Computed values

| Formula | Space group | Functional | Compression modulus [GPa] |
|---|---|---|---|
| Rb8In27Sb19 | R3m, rhombohedral | r2SCAN+rVV10 | 38 |